{"formula": "wurtzite GaN", "case": "defect pair of Al on the Ga site and a missing Ga atom, charge -1, spin 1, about C1 symmetry, nucleus: Ga with 4 N at 1.93 to 1.98 Å, 1.93 Å from the atom with the most spin", "xc": "PBEsol on HSE06 geometries", "⁶⁹Ga quadrupole coupling constant [MHz]": 15.9, "local spin population from Voronoi analysis [electrons]": -0.003}